Crystal	Space group	Method	Result
Sr2HfNbO6	P21/c, monoclinic	r2SCAN+rVV10	transport spin polarization (negative if minority spins dominate) 0.00 %; rms Fermi velocity 2.26 10⁵ m/s; minimum plasma frequency over all directions 1.18 eV; ρλ product 56.8 10⁻¹⁶ Ω m²; resistivity times electron mean free path along the axis where the product is smallest 46.4 10⁻¹⁶ Ω m²; worst-axis ρλ product 83.4 10⁻¹⁶ Ω m²
Au4Cd3Zn	P4/mmm	DFT (r2SCAN)	transport spin polarization (negative if minority spins dominate) 0.00 %; minimum plasma frequency over all directions 7.72 eV; plasma frequency maximized over polarization directions 8.65 eV; ρλ product 10.3 10⁻¹⁶ Ω m²; resistivity times electron mean free path along the axis where the product is smallest 9.5 10⁻¹⁶ Ω m²; worst-axis ρλ product 12.0 10⁻¹⁶ Ω m²
V3B2	P4/mbm, tetragonal	DFT (r2SCAN)	transport spin polarization (negative if minority spins dominate) 0.00 %; minimum plasma frequency over all directions 3.65 eV; plasma frequency maximized over polarization directions 4.66 eV; ρλ product 14.1 10⁻¹⁶ Ω m²; resistivity times electron mean free path along the axis where the product is smallest 10.7 10⁻¹⁶ Ω m²; worst-axis ρλ product 16.7 10⁻¹⁶ Ω m²
Cu5Si3	Pbam, orthorhombic	DFT (r2SCAN)	transport spin polarization (negative if minority spins dominate) 0.00 %; minimum plasma frequency over all directions 4.86 eV; plasma frequency maximized over polarization directions 7.24 eV; ρλ product 11.0 10⁻¹⁶ Ω m²; resistivity times electron mean free path along the axis where the product is smallest 8.5 10⁻¹⁶ Ω m²; worst-axis ρλ product 18.6 10⁻¹⁶ Ω m²
In3Se4	R-3m, rhombohedral	DFT (r2SCAN)	transport spin polarization (negative if minority spins dominate) 0.00 %; minimum plasma frequency over all directions 1.32 eV; plasma frequency maximized over polarization directions 3.99 eV; ρλ product 38.3 10⁻¹⁶ Ω m²; resistivity times electron mean free path along the axis where the product is smallest 27.0 10⁻¹⁶ Ω m²; worst-axis ρλ product 237.2 10⁻¹⁶ Ω m²
PtAl4	C2/m, monoclinic	DFT (r2SCAN)	transport spin polarization (negative if minority spins dominate) 0.00 %; minimum plasma frequency over all directions 1.93 eV; plasma frequency maximized over polarization directions 2.45 eV; ρλ product 65.7 10⁻¹⁶ Ω m²; resistivity times electron mean free path along the axis where the product is smallest 54.7 10⁻¹⁶ Ω m²; worst-axis ρλ product 88.6 10⁻¹⁶ Ω m²
HfZnAl2	P4/mmm, tetragonal	DFT (r2SCAN)	transport spin polarization (negative if minority spins dominate) 0.00 %; minimum plasma frequency over all directions 5.72 eV; plasma frequency maximized over polarization directions 6.13 eV; ρλ product 14.4 10⁻¹⁶ Ω m²; resistivity times electron mean free path along the axis where the product is smallest 13.4 10⁻¹⁶ Ω m²; worst-axis ρλ product 14.9 10⁻¹⁶ Ω m²
Au5CdSi	P4/mmm	DFT (r2SCAN)	transport spin polarization (negative if minority spins dominate) 0.00 %; minimum plasma frequency over all directions 7.18 eV; plasma frequency maximized over polarization directions 7.31 eV; ρλ product 10.7 10⁻¹⁶ Ω m²; resistivity times electron mean free path along the axis where the product is smallest 10.7 10⁻¹⁶ Ω m²; worst-axis ρλ product 10.9 10⁻¹⁶ Ω m²
LiPtIn2	Fm-3m, cubic	r2SCAN+rVV10	transport spin polarization (negative if minority spins dominate) 0.00 %; rms Fermi velocity 12.78 10⁵ m/s; minimum plasma frequency over all directions 7.39 eV; ρλ product 11.8 10⁻¹⁶ Ω m²; resistivity times electron mean free path along the axis where the product is smallest 11.8 10⁻¹⁶ Ω m²; worst-axis ρλ product 11.8 10⁻¹⁶ Ω m²
Ti6CuAg2	I4/mmm, tetragonal	DFT (r2SCAN)	transport spin polarization (negative if minority spins dominate) 0.00 %; minimum plasma frequency over all directions 2.22 eV; plasma frequency maximized over polarization directions 3.22 eV; ρλ product 20.0 10⁻¹⁶ Ω m²; resistivity times electron mean free path along the axis where the product is smallest 16.6 10⁻¹⁶ Ω m²; worst-axis ρλ product 33.2 10⁻¹⁶ Ω m²
HgTiS2	P63/mmc, hexagonal	DFT (r2SCAN)	transport spin polarization (negative if minority spins dominate) 0.00 %; minimum plasma frequency over all directions 1.23 eV; plasma frequency maximized over polarization directions 2.11 eV; ρλ product 48.2 10⁻¹⁶ Ω m²; resistivity times electron mean free path along the axis where the product is smallest 38.5 10⁻¹⁶ Ω m²; worst-axis ρλ product 97.2 10⁻¹⁶ Ω m²
Ta2CN	P4/mmm, tetragonal	DFT (r2SCAN)	transport spin polarization (negative if minority spins dominate) 0.00 %; minimum plasma frequency over all directions 9.22 eV; plasma frequency maximized over polarization directions 9.47 eV; ρλ product 5.7 10⁻¹⁶ Ω m²; resistivity times electron mean free path along the axis where the product is smallest 5.7 10⁻¹⁶ Ω m²; worst-axis ρλ product 5.7 10⁻¹⁶ Ω m²